Calculated properties

With PET-MAD-S 1.6 (machine-learned potential), we obtain for hafnium substituting for scandium (6-fold site) in IrSc₂ [Fd3̄m, no. 227] (on 1 of 16 sublattice sites) an energy of substitution of -0.21 eV.
Calculations on As substituting for Ge (site 1 of 2) in La8Ge5Sn [I-4] (1 in 10) with SevenNet-0 (machine-learned potential) yield an energy of substitution of -1.19 eV.